Simulation summary

When the iron gallium carbide Fe3GaC (space group R-3m) (j: 0.3, double counting: fixed, bands: r2scan, kelvin: 600) is calculated with r2SCAN+DMFT at 600 K with J = 0.3 eV and a fixed double counting (remark: with mostly assumed scattering), the electronic contribution to the thermal conductivity of the paramagnetic phase at 600 K (DMFT) is 17.7 W/m-K.
We ran Ziman's formula (on r2SCAN's electron-phonon coupling, with PBEsol's spin-orbit correction) on the platinum palladium silicide Pt2PdSi (space group Cmcm) and found that its temperature coefficient of the phonon-limited resistivity at 300 K is 0.355 % per K.
When the strontium magnesium antimonide SrMg2Sb2 (space group P-3m1) (temperature: 300, grain: 20) is calculated with Boltzmann equation in PBEsol, the mean κL at 300 K (BTE, PBEsol) is 6.41 W/m-K, the smallest eigenvalue of κ_lat (PBEsol, phonon BTE, T = 300 K) is 6.29 W/m-K, the max/min anisotropy ratio of κ_lat at 300 K from Boltzmann transport calculations using the PBEsol functional is 1.03, the average fractional linewidth Γ/ω at T = 300 K from the phonon BTE with PBEsol force constants is 1.05 %, the κC/(κP + κC) at T = 300 K (PBEsol phonon BTE) is 1.17 % and the κl,avg (300 K, grain size 20 nm, BTE/PBEsol) is 2.47 W/m-K.
We ran r2SCAN on the hafnium platinum nitride Hf3PtN (space group Cmcm) and found that its E_f is -1.37 eV atom⁻¹.
When Cu2 S3 Se1 Si1 Zn1 (space group Cm) is calculated with HSE06, the computed direct gap Eg^dir is 2.28 eV and the computed band gap with SOC is 2.27 eV.
We ran Boltzmann equation in the hybrid HSE06 on As4 Cd1 Ga4 Se1 (space group R3m) (temperature: 300) and found that its HSE06 lattice thermal conductivity κ_lat at 300 K, averaged over x, y and z is 12.5 W/m-K, its lowest directional lattice thermal conductivity at 300 K from the Boltzmann transport equation with HSE06 is 6.78 W/m-K, its κL anisotropy (max/min) at 300 K from the HSE06 phonon BTE is 2.28, its mean relative phonon linewidth at 300 K (BTE, HSE06) is 0.77 % and its κC/(κP + κC) at 300 K (phonon BTE, HSE06) is 0.93 %.
We ran r2SCAN on intermetallic LaRhCu (space group Imma) and found that its bulk modulus B is 110 GPa.
We ran PBEsol on an intermetallic HfZnGa(11-20) slab (space group P-6m2) and found that its E_vac − EF is 4.59 eV.